First-principles data

DFT-PBEsol gives the band of the rock of SnH3 bonded to Ge (2 modes per cell) at the reacting site after the step SnH4(g) → SnH3* + H* (at the two atoms of one dimer (bare Ge and bare Ge)) on otherwise H-passivated Si(001)-(2×1) surface (cell area 2.4 nm²) (remark: not checked against measurements; the product may have lower forms) an I_IR per cell (E ⊥ surface) of 1.8 km/mol.
DFT-r2SCAN gives an O atom (bonded to 2 In and 2 Zn; 2.80 Å from the defect) at interstitial H (charge -1; as H on metal; nearest metals In at 1.8 Å, In at 2.0 Å, In at 2.9 Å, In at 2.9 Å and In at 3.0 Å) in In-Zn-O in the amorphous phase (In:Zn at. ratio 1:1) (remark: such values missed their lab check; a learned potential made the glass; usually not the lowest form at this charge) an electric quadrupole coupling constant C_Q of the O-17 nucleus of -1.26 MHz and an electric field gradient asymmetry parameter of 0.74.
HSE06-D3(BJ)//r2SCAN+rVV10 gives the reaction Cl* + H* → HCl(g) (recombinative desorption) at the two atoms of one dimer (Ge-Cl and Ge-H) on clean Ge(001)-(2×1) apart from the reaction site (2.56 nm² surface cell) (remark: r2SCAN+rVV10 missed its lab check on barriers) an activation barrier of 1.63 eV, an energy barrier of the reverse surface reaction, from adsorbed products of 0.05 eV and a max(E_j − E_i) over all states i and later states j of the reaction path, including the desorbed state of 1.90 eV.
r2SCAN-D4//ωB97X-D3(BJ) gives the gas-phase formation of Al(CH3)Cl2 and Al(CH3)2Cl from AlCl3 and Al(CH3)3 via ligand exchange (remark: not checked against measurements) a heat of reaction ΔH at 298 K of -35.6 kJ/mol.